Computed values

Compound  Theory  Remark  Calculated E_g of the dielectric [eV]
a-Nb0.7Hf0.3O2.35–gallium nitride interface  dielectric-dependent PBE0  a learned potential made the glass  5.540
a-Ba0.8Nb0.2O1.3–gallium nitride interface  dielectric-dependent PBE0  a learned potential made the glass  4.606